CsAlSe2 (cesium aluminum selenide) [C2/c, No. 15], (001) surface plane, 5.5 Å thick / HSE06 hybrid DFT / VBM depth below vacuum: 5.45 eV
Cd7ZnSe5Te3 [P3m1, No. 156] / HISS / theoretical maximum gap around the Fermi energy: 1.273 eV / theoretical highest occupied to lowest unoccupied eigenvalue gap: 1.273 eV
Pt3Se4 (platinum selenide) [I4_1/amd, No. 141], antimony incorporated on the platinum sublattice (6-fold site), site fraction 1/12 / DFT-LDA / DOS near E_F (about ±0.4 eV): 0.391 states/eV per atom
Co-Pt compound Co3Pt5 [P4/mmm, No. 123], (110) surface plane, 3.8 Å thick / r2SCAN meta-GGA / DOS near E_F (about ±0.2 eV): 0.875 states/eV per atom / spin polarization ratio near the Fermi energy: -50.52 % / max. atomic spin moment m_s: 2.289 μB
Hf-Nb-Ru compound Hf5NbRu6 [Immm, No. 71], (001) surface plane, 13.6 Å thick / BEEF-vdW (remark: doubtful: it includes the strain energy of another functional's geometry) / surface formation energy: 2.22 J/m2
Ca-La-Zn compound CaLa4Zn5 [P4/mmm, No. 123], (110) surface plane, 10.4 Å thick / r2SCAN+rVV10 / surface formation energy: 0.94 J/m2
MgSc3Zn [Cmcm] / HSE06 hybrid DFT / theoretical E_g: 0.00 eV
Ni6Zn2C (nickel zinc carbide) [Fm-3m, No. 225], silver incorporated on the zinc sublattice, site fraction 1/8 / TPSS (remark: doubtful) / DOS near E_F (about ±0.4 eV): 0.632 states/eV per atom
Ca3Cu2Mn2As4 [P-3m1], neutral As vacancy (4-fold site), 33-atom cell / r2SCAN meta-GGA / DOS near E_F (about ±0.4 eV): 0.285 states/eV per atom / spin polarization ratio near the Fermi energy: 5.11 % / total magnetic moment per cell: 0.770 μB / max. atomic spin moment m_s: 4.238 μB
layered antiperovskite Na4OI2(100) surface, 6.9 Å thick / DFT (PBEsol) / CBM depth below vacuum: 2.40 eV
CaPtAl, (100) film, about 7 Å thick, with Si for the outermost Al / r2SCAN meta-GGA / DOS near E_F (about ±0.2 eV): 0.339 states/eV per atom
HgZnSe2 [I-42d], (110) surface, 8.3 Å film / N12-SX / theoretical direct gap E_g,dir: 1.936 eV